When Lu2AsBi (P4/nmm) is calculated with GGA-PBEsol (remark: doubtful: the cell is unstable against strain in DFT), the elastic stiffness coefficient c11 is -63.91 GPa, the elastic stiffness coefficient c12 is 161.2 GPa, the elastic stiffness coefficient c13 is 29.82 GPa, the elastic stiffness coefficient c33 is 78.05 GPa and the elastic stiffness coefficient c44 is -0.29 GPa.

We ran B1WC on CsKHgPb (Ama2) and found that its theoretical direct gap E_g,dir is 1.089 eV.